We ran DFT-PBE on tetragonal Rb2PtCl4 [#123] and found that its CBM effective mass is 0.94 m_e. We ran rev-vdW-DF2 on hexagonal MoWO4 [#187] and found that its cell volume per atom is 12 Å^3/atom. We ran DFT (r2SCAN) on Hf4Al3C6 [P63/mmc] and found that its cell volume per atom is 12 Å^3/atom. When NdZnSbO [P4/nmm] (-0.75% biaxial strain in the (001) plane) is calculated with MACE-MPA-0 (machine-learned potential), the cell volume per atom is 21 Å^3/atom. When trigonal GeSiC2 [#156] is calculated with DFT (r2SCAN) (remark: without LO-TO splitting), the highest optical phonon frequency at Γ is 813 cm^-1. We ran HSE06@PBE on YGe2InTe5 [P3m1] (-1% biaxial strain in the (0001) plane) and found that its calculated energy gap is 0.3 eV. We ran PET-OMat-S (machine-learned potential) on hexagonal Ta5C6 [#193] and found that its compression modulus is 254 GPa. When tetragonal Pb2HfZrO6 [#123] is calculated with DFT-PBEsol (remark: doubtful), the CBM effective mass is 0.26 m_e. When orthorhombic AgTaO3 [#63] is calculated with DFT-PBE, the compression modulus is 61 GPa. We ran HSE06@PBE on tetragonal Cs2MgH2F2 [#139] (uniaxial ε_[001] = +3%, ε⊥ = 0) and found that its calculated energy gap is 4.9 eV. When tetragonal KAg2AsO4 [#121] (+3% strain applied along the [110] axis) is calculated with DFT-PBE, the average lateral strain is -1.347 %. When tetragonal TaCo2Ag [#123] is calculated with DFT-PBE, the cell volume per atom is 14 Å^3/atom. When monoclinic AgFe11O17 [#8] is calculated with PBE+U, the maximum site-projected spin moment is 4.270 μB. When PbHg2ZnTe4 [Pmm2] (+1% biaxial strain in the (001) plane) is calculated with DFT-PBEsol, the energy relative to the unstrained structure is 0.571 meV/atom and the mean in-plane stress σ∥ (positive = tensile) is 0.272 GPa. When LiNO3 [R-3c] (+0.5% uniaxial strain along [11-20]) is calculated with PBEsol+D3(BJ), the cell volume per atom is 9 Å^3/atom. When orthorhombic K2SnTe3 [#64] is calculated with DFT-PBE, the distance from Sn to its farthest first-shell neighbor is 2.869 Å. We ran DFT-PBEsol on fluorite-type Al2Cu and found that its lowest Γ-point phonon frequency excluding acoustic modes (imaginary reported as negative) is 263.9 cm^-1. When orthorhombic Sc2InGaN4 [#25] is calculated with DFT (LDA), the cell volume per atom is 11 Å^3/atom. When cubic Mn3Ni [#221] is calculated with SCAN (remark: doubtful), the density of states within about 0.2 eV of the Fermi energy is 1.118 states/eV per atom and the Fermi velocity averaged over the Fermi surface is 3.066 10⁵ m/s. When c-Hf3N4 is calculated with HSE06@PBE, the calculated energy gap is 2.1 eV. In the lab, it shows a band gap of 1.8 eV (cubic (c-Hf3N4)). When monoclinic TaNbW2 [#10] (-1.5% strain applied along the [010] axis) is calculated with DFT-PBE, the cell volume per atom is 17 Å^3/atom. We ran hybrid DFT (HSE06) on tetragonal RbCuTe [#129] (+1% biaxial strain parallel to (001), zero out-of-plane strain) and found that its calculated energy gap is 1.2 eV. We ran hybrid DFT (HSE06) on trigonal Mg4SSeTe2 [#156] and found that its calculated energy gap is 2.6 eV. We ran DFT-PBEsol on tetragonal HfTiSn2O8 [#121] and found that its CBM effective mass is 0.47 m_e. When rhombohedral GaAl3O6 [#148] (under biaxial strain of +2% in the (0001) plane) is calculated with MACE-MPA-0+D3(BJ) (machine-learned potential), the energy relative to the unstrained structure is 12.14 meV/atom and the mean in-plane stress σ∥ (positive = tensile) is 9.932 GPa. When orthorhombic CdZnSe2 [#26] is calculated with Stillinger-Weber (force field), the Voigt–Reuss–Hill shear modulus is 29.67 GPa, the isotropic Young's modulus in the Voigt–Reuss–Hill (VRH) scheme is 76.29 GPa, the Voigt-Reuss-Hill Poisson ratio ν_VRH is 0.285, the speed of sound (longitudinal, polycrystalline) is 4.220 km s⁻¹, the transverse sound velocity vt of the polycrystalline aggregate is 2.312 km s⁻¹ and the Debye characteristic temperature from elastic data is 262.1 K. We ran GW (G0W0@PBE) on cubic TiRuTe [#216] and found that its calculated direct gap Eg,dir is 1.375 eV. When rhombohedral Zn3InScO6 [#160] is calculated with SevenNet-0 (machine-learned potential), the stiffness matrix element C44 is 39.18 GPa, the Voigt-Reuss-Hill Poisson ratio ν_VRH is 0.355, the speed of sound (longitudinal, polycrystalline) is 6.103 km s⁻¹, the transverse sound velocity vt of the polycrystalline aggregate is 2.890 km s⁻¹ and the Debye characteristic temperature from elastic data is 412.8 K. We ran DFT-PBE on Ag3Sb [P-6m2] (+2% biaxial strain in the (0001) plane) (remark: doubtful) and found that its density of states within about 0.2 eV of the Fermi energy is 0.368 states/eV per atom and its Fermi velocity averaged over the Fermi surface is 9.261 10⁵ m/s. When orthorhombic Sc2GaAl [#65] is calculated with DFT (LDA), the cell volume per atom is 18 Å^3/atom. When a 2D sheet of WZrS4 is calculated with DFT-PBE, the density of states within about 0.2 eV of the Fermi energy is 0.589 states/eV per atom. We ran DFT-PBEsol on rhombohedral ZnSiN2 [#160] and found that its compression modulus is 186 GPa.